SnO2 (P42/mnm) with Nb on 2.08% of the Sn sites (5.7×10²⁰ cm⁻³), periodic array of neutral dopants, at the undoped r2SCAN lattice, no spin-orbit coupling by LAK on r2SCAN geometries (remark: the same calculation in HSE06 missed its lab check; dopant states pin the Fermi level, so the carrier count is an estimate) => calculated change in the band gap on doping (between the host-like band edges) 0.065 eV
3C polytype of SiC (F-43m) with tellurium substituting for 3.12% of the silicon at a dopant density of 1.5×10²¹ cm⁻³, without spin-orbit coupling, r2SCAN cell size and shape kept as before doping, periodically spaced neutral dopants, local point group -43m by LAK on r2SCAN geometries (remark: the same calculation in HSE06 missed its lab check; another form is close in energy, and other methods may prefer it) => calculated change in the band gap on doping (between the host-like band edges) -0.182 eV
P-doped Ge (Fd-3m, 6.8×10²⁰ cm⁻³, 1.56 at.% substitutional P), neutral dopants in a periodic supercell, undoped r2SCAN lattice parameters, without SOC, CBM taken at L by DFT-r2SCAN (remark: the same calculation in HSE06 missed its lab check; the band edge that is followed isn't the host's outermost in this method) => calculated change in the band gap on doping (between the host-like band edges) -0.026 eV
2H-WS2 (P63/mmc) with As on 1.56% of the S sites (5.7×10²⁰ cm⁻³), bulk layered crystal, periodic array of neutral dopants, at the undoped r2SCAN+rVV10 lattice, no spin-orbit coupling by HSE06 on r2SCAN+rVV10 geometries (remark: this method missed its lab check) => calculated change in the band gap on doping (between the host-like band edges) -0.098 eV
2H-WS$_{2}$ (space group P63/mmc) doped with 2.3×10²¹ cm⁻³ arsenic occupying 6.25% of the sulfur sites, layered bulk, neutral dopants in a periodic supercell, undoped r2SCAN+rVV10 lattice parameters, without SOC by TASK on r2SCAN+rVV10 geometries (remark: the same calculation in HSE06 missed its lab check) => calculated change in the band gap on doping (between the host-like band edges) -0.188 eV
GaN (P63mc) with O on 1.39% of the N sites (6.1×10²⁰ cm⁻³), periodic array of neutral dopants, at the undoped r2SCAN lattice, no spin-orbit coupling by TASK on r2SCAN geometries (remark: the same calculation in HSE06 missed its lab check) => calculated change in the band gap on doping (between the host-like band edges) -0.077 eV
P-doped Ge (Fd-3m, 8.1×10²⁰ cm⁻³, 1.85 at.% substitutional P), neutral dopants in a periodic supercell, undoped r2SCAN lattice parameters, without SOC, CBM taken at L by HSE06 on r2SCAN geometries (remark: this method missed its lab check; the band edge that is followed isn't the host's outermost in this method) => calculated change in the band gap on doping (between the host-like band edges) -0.101 eV
bulk SnO$_{2}$ (P42/mnm) in which Nb substitutes for 4.17 mol% of the Sn (dopant density 1.1×10²¹ cm⁻³), neutral dopants in a periodic supercell, undoped r2SCAN lattice parameters, without SOC by DFT-r2SCAN (remark: the same calculation in HSE06 missed its lab check; dopant states pin the Fermi level, so the carrier count is an estimate) => calculated change in the band gap on doping (between the host-like band edges) 0.162 eV
bulk SnO$_{2}$ (P42/mnm) in which Ti substitutes for 4.17 mol% of the Sn (dopant density 1.1×10²¹ cm⁻³), neutral dopants in a periodic supercell, undoped r2SCAN lattice parameters, without SOC by HSE06 on r2SCAN geometries (remark: this method missed its lab check) => calculated change in the band gap on doping (between the host-like band edges) 0.101 eV
Si$_{3}$Ge (space group P-4m2) in which C replaces 2.08% of the Si atoms (7.5×10²⁰ cm⁻³), ordered alloy, periodic array of neutral dopants, site beside 4 Si, at the undoped r2SCAN lattice, site symmetry -42m, no spin-orbit coupling by HSE06 on r2SCAN geometries (remark: this method missed its lab check; another form is close in energy, and other methods may prefer it) => calculated change in the band gap on doping (between the host-like band edges) -0.016 eV
Ti-substituted ZnO (P63mc, Zn-site dopant fraction 2.78%, dopant concentration 1.2×10²¹ cm⁻³), neutral dopants in a periodic supercell, undoped r2SCAN lattice parameters, without SOC by HSE06 on r2SCAN geometries (remark: this method missed its lab check) => calculated change in the band gap on doping (between the host-like band edges) -0.206 eV
P42/mnm phase of SnO$_{2}$ in which hafnium substitutes for 2.08% of the tin atoms (5.7×10²⁰ dopants per cm³), neutral dopants in a periodic supercell, undoped r2SCAN lattice parameters, without SOC by LAK on r2SCAN geometries (remark: the same calculation in HSE06 missed its lab check) => calculated change in the band gap on doping (between the host-like band edges) 0.074 eV
magnesium-doped P6₃mc ZnO with 1.39% substitution on the zinc sublattice (5.9×10²⁰ dopant atoms/cm³), neutral dopants in a periodic supercell, undoped r2SCAN lattice parameters, without SOC by DFT-r2SCAN (remark: the same calculation in HSE06 missed its lab check) => calculated change in the band gap on doping (between the host-like band edges) 0.034 eV
zirconium-doped P6₃mc ZnO with 1.39% substitution on the zinc sublattice (5.9×10²⁰ dopant atoms/cm³), neutral dopants in a periodic supercell, undoped r2SCAN lattice parameters, without SOC by LAK on r2SCAN geometries (remark: the same calculation in HSE06 missed its lab check) => calculated change in the band gap on doping (between the host-like band edges) -0.006 eV
2H-WSe2 (P63/mmc) with P on 6.25% of the Se sites (2.0×10²¹ cm⁻³), bulk layered crystal, periodic array of neutral dopants, at the undoped r2SCAN+rVV10 lattice, no spin-orbit coupling by TASK on r2SCAN+rVV10 geometries (remark: the same calculation in HSE06 missed its lab check) => calculated change in the band gap on doping (between the host-like band edges) -0.312 eV
SiGe (F-43m) with 6.25% of the Si atoms replaced by B (1.5×10²¹ cm⁻³), atomically ordered alloy, neutral dopants on a regular lattice, r2SCAN cell of the dopant-free crystal, SOC off by TASK on r2SCAN geometries (remark: the same calculation in HSE06 missed its lab check) => calculated change in the band gap on doping (between the host-like band edges) -0.030 eV
As-doped Ge (Fd-3m, 3.4×10²⁰ cm⁻³, 0.781 at.% substitutional As), neutral dopants in a periodic supercell, undoped r2SCAN lattice parameters, without SOC, CBM taken at L by LAK on r2SCAN geometries (remark: the same calculation in HSE06 missed its lab check) => calculated change in the band gap on doping (between the host-like band edges) -0.025 eV
InAs (F-43m) with Se on 3.7% of the As sites (6.6×10²⁰ cm⁻³), periodic array of neutral dopants, at the undoped r2SCAN+rVV10 lattice, no spin-orbit coupling by DFT-r2SCAN (remark: the same calculation in HSE06 missed its lab check) => calculated change in the band gap on doping (between the host-like band edges) -0.020 eV
heavily doped β-Ga$_{2}$O$_{3}$ (C2/m) in which Cl occupies 1.67% of the O positions (N_Cl = 9.5×10²⁰ cm⁻³), periodic array of neutral dopants, site beside 3 Ga (1 of them tetrahedral), at the undoped r2SCAN lattice, no spin-orbit coupling by DFT-r2SCAN (remark: the same calculation in HSE06 missed its lab check) => calculated change in the band gap on doping (between the host-like band edges) 0.002 eV
1.0×10²¹ cm⁻³ Ge-doped SiC (polytype 4H, P63mc, Si-site dopant fraction 2.08%), neutral dopant in a periodic supercell, hexagonal site with 4 C neighbors, undoped r2SCAN lattice parameters, 3m site symmetry, without SOC by LAK on r2SCAN geometries (remark: the same calculation in HSE06 missed its lab check; another form is close in energy, and other methods may prefer it) => calculated change in the band gap on doping (between the host-like band edges) 0.011 eV
3C polytype of SiC (F-43m) with boron substituting for 3.12% of the silicon at a dopant density of 1.5×10²¹ cm⁻³, neutral dopants in a periodic supercell, undoped r2SCAN lattice parameters, without SOC by DFT-r2SCAN (remark: the same calculation in HSE06 missed its lab check) => calculated change in the band gap on doping (between the host-like band edges) -0.017 eV
GaAs (F-43m) with Zn on 6.25% of the Ga sites (1.4×10²¹ cm⁻³), periodic array of neutral dopants, at the undoped r2SCAN lattice, no spin-orbit coupling by HSE06 on r2SCAN geometries (remark: this method missed its lab check) => calculated change in the band gap on doping (between the host-like band edges) -0.020 eV
GaAs (F-43m) with Ge on 3.12% of the Ga sites (6.9×10²⁰ cm⁻³), periodic array of neutral dopants, at the undoped r2SCAN lattice, no spin-orbit coupling by DFT-r2SCAN (remark: the same calculation in HSE06 missed its lab check) => calculated change in the band gap on doping (between the host-like band edges) -0.170 eV
SiGe (F-43m) with Ga on 0.926% of the Ge sites (2.2×10²⁰ cm⁻³), ordered alloy, periodic array of neutral dopants, at the undoped r2SCAN lattice, no spin-orbit coupling by LAK on r2SCAN geometries (remark: the same calculation in HSE06 missed its lab check) => calculated change in the band gap on doping (between the host-like band edges) -0.026 eV
silicon-doped InAs (F-43m) with a dopant concentration of 5.6×10²⁰ atoms/cm³ (3.12% of the arsenic replaced), ordered neutral dopants, r2SCAN+rVV10 lattice parameters of the pristine host, spin-orbit coupling neglected by DFT-r2SCAN (remark: the same calculation in HSE06 missed its lab check) => calculated change in the band gap on doping (between the host-like band edges) 0.008 eV
InAs (F-43m) with Ge on 3.7% of the In sites (6.6×10²⁰ cm⁻³), periodic array of neutral dopants, at the undoped r2SCAN+rVV10 lattice, no spin-orbit coupling by HSE06 on r2SCAN geometries (remark: this method missed its lab check) => calculated change in the band gap on doping (between the host-like band edges) -0.269 eV
3C polytype of SiC (F-43m) with tellurium substituting for 3.12% of the carbon at a dopant density of 1.5×10²¹ cm⁻³, neutral dopants in a periodic supercell, undoped r2SCAN lattice parameters, without SOC by LAK on r2SCAN geometries (remark: the same calculation in HSE06 missed its lab check) => calculated change in the band gap on doping (between the host-like band edges) -0.373 eV
Te-doped Ge (Fd-3m, 8.1×10²⁰ cm⁻³, 1.85 at.% substitutional Te), neutral dopants in a periodic supercell, undoped r2SCAN lattice parameters, without SOC, CBM taken at L by TASK on r2SCAN geometries (remark: the same calculation in HSE06 missed its lab check; the band edge that is followed isn't the host's outermost in this method) => calculated change in the band gap on doping (between the host-like band edges) -0.080 eV
3C-SiC (space group F-43m) with 0.926% of the C atoms replaced by Sb (4.5×10²⁰ cm⁻³), neutral dopants in a periodic supercell, undoped r2SCAN lattice parameters, without SOC by DFT-r2SCAN (remark: the same calculation in HSE06 missed its lab check) => calculated change in the band gap on doping (between the host-like band edges) -0.194 eV
InGaZnO4 (R3m) with Mg on 11.1% of the Zn sites (1.4×10²¹ cm⁻³), crystal with Ga and Zn in separate layers, periodic array of neutral dopants, at the undoped r2SCAN lattice, no spin-orbit coupling by LAK on r2SCAN geometries (remark: the same calculation in HSE06 missed its lab check) => calculated change in the band gap on doping (between the host-like band edges) 0.099 eV
Fd-3m Ge with [Al_Ge] = 1.4×10²¹ cm⁻³ (3.12% of lattice sites), neutral dopants in a periodic supercell, undoped r2SCAN lattice parameters, without SOC, CBM taken at L by TASK on r2SCAN geometries (remark: the same calculation in HSE06 missed its lab check; the band edge that is followed isn't the host's outermost in this method) => calculated change in the band gap on doping (between the host-like band edges) 0.004 eV
germanium-doped GaAs (F-43m) with a dopant concentration of 8.1×10²⁰ atoms/cm³ (3.7% of the arsenic replaced), neutral dopants in a periodic supercell, undoped r2SCAN lattice parameters, without SOC by HSE06 on r2SCAN geometries (remark: this method missed its lab check) => calculated change in the band gap on doping (between the host-like band edges) -0.121 eV